{"formula": "1T-hafnium ditelluride", "case": "magnesium at the hafnium position (Mg_Hf), 25% Mg doping", "xc": "r²SCAN+rVV10", "unit-cell parameter a [angstrom]": 3.991, "lattice constant c [angstrom]": 6.614, "average distance from the dopant site to its 6 nearest neighbors [angstrom]": 2.922, "change in cell volume per atom [%]": -1.303}
{"formula": "PtPd8Sn2", "case": "film, in (001) orientation,, ~12 Å thick, indexed on the ordered crystal's axes", "xc": "GGA-PBEsol", "unit-cell parameter a [angstrom]": 4.078, "cell length b [angstrom]": 7.314, "mean distance to the closest neighbouring atom [angstrom]": 2.667, "thickness excluding van der Waals radii [angstrom]": 10.13}
{"formula": "hexagonal zinc telluride (ZnTe)", "sg": "P6_422", "xc": "HSE", "unit-cell parameter a [angstrom]": 4.313, "lattice constant c [angstrom]": 9.730}
{"formula": "L12 YPd3", "measured": "a = 4.074 Å (AuCu3 I type (L1_2))", "xc": "r²SCAN", "unit-cell parameter a [angstrom]": 4.095, "crystal density [g cm⁻³]": 9.870, "mean distance to the closest neighbouring atom [angstrom]": 2.896, "minimum atomic pair distance r_min [angstrom]": 2.896}
{"formula": "monoclinic germanium dioxide (GeO2)", "sg": "C2/m", "measured": "GeO2 (phase not stated): density = 4.228 g/cm³ (298 K)", "xc": "HSE", "unit-cell parameter a [angstrom]": 13.63, "cell length b [angstrom]": 2.861, "lattice constant c [angstrom]": 4.506, "crystal density [g cm⁻³]": 5.940, "mean distance to the closest neighbouring atom [angstrom]": 1.881, "cell angle beta (conventional cell) [deg]": 92.58}
{"formula": "orthorhombic RbCdZrF7", "sg": "Cmcm", "case": "cesium at the rubidium position (Cs_Rb), sublattice concentration 1/4", "xc": "r²SCAN", "unit-cell parameter a [angstrom]": 6.806, "cell length b [angstrom]": 11.10, "lattice constant c [angstrom]": 8.526, "average distance from the dopant site to its 10 nearest neighbors [angstrom]": 3.097, "change in cell volume per atom [%]": -0.104}
{"formula": "rhombohedral aluminum nitride (AlN)", "sg": "R3m", "xc": "HSE", "unit-cell parameter a [angstrom]": 3.095, "lattice constant c [angstrom]": 37.61}
{"formula": "monoclinic V3Mo8", "sg": "C2/m", "case": "niobium at the vanadium position (Nb_V) (site 2 of 2), sublattice concentration 1/9", "xc": "r²SCAN", "unit-cell parameter a [angstrom]": 9.858, "cell length b [angstrom]": 3.115, "lattice constant c [angstrom]": 11.19, "average distance from the dopant site to its 8 nearest neighbors [angstrom]": 2.725, "change in cell volume per atom [%]": 0.975}